Calculated properties

TaTi2C (space group Cmmm, #65) was studied in PET-OMat-S (machine-learned potential), where its bulk modulus equals 155 GPa.

Co2Ag3 (space group R-3m, #166) was studied in SevenNet-l3i5 (machine-learned potential), where its bulk modulus equals 145 GPa.

Ni3Pt2Ga (space group Cmmm, #65) was studied in PET-OMat-S (machine-learned potential), where its bulk modulus equals 200 GPa.

Within PET-MAD-S 1.6 (machine-learned potential), RbLiTiF6 (space group P312) is found to have a bulk modulus of 30 GPa.

K2Li2HfS4 (space group C2/m, #12) (on the lattice of K2Li2HfSe4) was studied in HISS, where its bulk modulus equals 20 GPa.

Within PBEsol, MgHgS2 (space group P3m1, #156) is found to have a bulk modulus of 58 GPa.

Within SOGGA, FeIr2Zn (space group P4/mmm, #123) (remark: not the ground state) is found to have a bulk modulus of 256 GPa.

MgTi3Co4 (space group R-3m) was studied in EAM (force field), where its bulk modulus equals 124 GPa.